{"formula": "Y–O bond cleavage in Y(OH)F(H2O)-OY(OH)2(H2O) (a cluster model of Y2O3) by HF in aqueous solution", "case": "3 further explicit waters, etchant at 1 mol/L, a path on which the metal first binds the new group", "xc": "LC-ωPBE-D3(BJ)/SMD//B3LYP-D4", "remark": "this method missed its lab check; the metal has fewer neighbors than in many solids, so may react far more easily than its film; the metal may hold too few waters; ωB97M-V's barriers on metals are below measured ones; forms with a further bridge, which can be much lower, were left out", "free energy of activation ΔG_act (25 °C, max. rise from reactants or any prior minimum) [kJ/mol]": 29.9, "decadic logarithm of the Eyring–Polanyi rate per bond in s⁻¹ at 25 °C with etchant at 1 mol dm⁻³": 7.6}
{"formula": "H2O2-mediated Al-N cleavage of cluster AlCl2(H2O)-NHAl(OH)2(H2O) (modelling AlN) in aqueous solution, O-O bond kept", "case": "3 further explicit waters, etchant at 1 mol/L, an alternative to the lowest path found, a path on which the metal first binds the new group", "xc": "r²SCAN-D4/SMD//B3LYP-D4", "remark": "this method missed its lab check; the metal has fewer neighbors than in many solids, so may react far more easily than its film; the metal may hold too few waters; ωB97M-V's barriers on metals are below measured ones; forms with a further bridge, which can be much lower, were left out", "free energy of activation ΔG_act (25 °C, max. rise from reactants or any prior minimum) [kJ/mol]": 76.6}